ordered Ge₀.₅Si₀.₅O₂ (001) surface (P2₁), slab thickness = 21.4 Å by DFT (PBE) -> specific surface energy 1.46 J/m2
ordered Zr₀.₅Ti₀.₅C (110) surface (P4/mmm), slab thickness = 6.8 Å by DFT-LDA (remark: doubtful: it includes the strain energy of another functional's geometry) -> specific surface energy 1.89 J/m2